Computed values

Crystal & Symmetry & System & Functional & Density of states within about 0.4 eV of the Fermi level [states/eV per atom] & Spin polarisation near the Fermi level [%] & Net spin moment of the cell [μB] & Largest spin moment on one atom [μB] \\
\hline
orthorhombic Co$_{2}$Fe$_{2}$Ni$_{7}$Pt & Pmm2 & point defect Cu$_{Ni}$ (site 4 of 7), 14.3% Cu-doped & AM05 & 1.039 & -56.54 & 12.82 & 2.842 \\